First-principles data

Crystal; Symmetry; System; Method; Result
rhombohedral Rb2InBiI6; R3; -; HSE12s; calculated band gap 1.57 eV
cubic HfNi4Au; F-43m; -; HSE06; "density of states within about 0.2 eV of the Fermi level 0.420 states/eV per atom; shear modulus (Hill average) 95.13 GPa; Young's modulus (Hill average) 246.8 GPa; elastic constant C11 313.9 GPa; elastic constant C12 146.9 GPa; elastic constant C44 103.8 GPa"
trigonal Hf2Zr3N4; P-3m1; ε_biax = +3% in the (0001) plane, all other strains zero; LDA; calculated band gap 0.00 eV
Al5As3Se3; Pmm2; at 0.5 GPa; DD-r2SCANH; calculated smallest direct gap 2.345 eV
AlGa5N5As; P3m1; at 12 GPa; r2SCAN+rVV10; volume 12.0 Å³ per atom
orthorhombic WAu5Pd2; Fmmm; -; r2SCAN-L; density of states within about 0.2 eV of the Fermi level 0.670 states/eV per atom
SnGeSi4N8; Pm; +0.5% uniaxial strain along [100]; GFN1-xTB (tight binding); calculated smallest direct gap 1.927 eV
monoclinic Pt2Ni; C2/m; -; r²SCAN; mean distance from the Pt site to its 12 nearest neighbours 2.709 Å